compound  symmetry  method  lowest Γ-point phonon frequency excluding acoustic modes (imaginary reported as negative) [cm-1]
orthorhombic CdHg<sub>3</sub>ZnSe<sub>5</sub>  Imm2  PET-MAD-S 1.6 (machine-learned potential)  19.10